DFT results

Compound	Space group	System	Theory	Result
Cd3Se2Te	No. 156	+0.75% uniaxial strain along [0001]	DFT (PBEsol)	a-axis length 4.392 Å; length of lattice vector c 10.87 Å; mass density 5.699 g/cm^3; average nearest-neighbor distance 2.667 Å; shortest Se–X distance (X in the first shell) 2.634 Å; longest center-to-vertex distance in the Se coordination polyhedron 2.670 Å
AgAl	No. 59	-	DFT (PBE)	a-axis length 3.098 Å; unit-cell parameter b 3.932 Å; length of lattice vector c 5.529 Å; mass density 6.649 g/cm^3; average nearest-neighbor distance 2.718 Å; shortest Ag–X distance (X in the first shell) 2.718 Å